Simulation summary

crystal; system; theory; remark; relative energy of substitutional Cu, referenced to the most stable Cu state there [eV]; energy of the Cu–vacancy complex on Al sites above the most stable Cu configuration there [eV]; interstitial or interstitialcy Cu defect energy, with the most stable Cu state there as zero [eV]
migration of copper in the plane of the coincidence interface between Al(111) and the Ti-terminated (111) face of TiN; coincidence-site match of 13:12 surface cells, θ = 16.1°, TiN strain -1.7%, -1.7%; RPBE; "the same calculation in r2SCAN missed its lab check; an idealized interface"; 0.00; 0.48; 0.62